Computed values

Crystal  Symmetry  System  Method  Result
(112) CuAu-type GaInAs2 surface  -  -  PET-MAD  machine learning force field (MLFF) energy of nondissociative H2O adsorption at MLFF-relaxed geometries -0.72 eV
Zr2CuSb3  P-4m2  (001) surface, slab: large  r²SCAN  energy of nitrogen adsorption with the regularized-restored SCAN (r²SCAN) functional 0.00 eV
Y2NiZn intermetallic  Fm-3m  -  r²SCAN  formation energy -0.3 eV per atom
Pd9Si2  Pnma  interstitial P  r²SCAN  binding energy of a single interstitial P atom 1.44 eV; excess volume of the cell with one added P atom over the pristine cell 14.1 Å^3; M_tot(host cell + one P atom) − M_tot(host cell) 0.00 μB
LiSbF6  R-3  -  r²SCAN+rVV10  magnetization M 0.0 μ_B/atom
Hf3OsCu2 intermetallic  P-3m1  (10-11) surface plane  GGA-PBEsol  surface formation energy 2.2 J m⁻²
(013) o-Ni4B3 surface  -  spin-unpolarized  r²SCAN  E_vac − EF 5.2 eV
Y4Al4O11  P1  -  G0W0 with the Bethe-Salpeter equation (from r²SCAN)  lowest G₀W₀-BSE excitation energy at Q = 0 3.34 eV; computed binding energy of the exciton associated with the optical gap 0.42 eV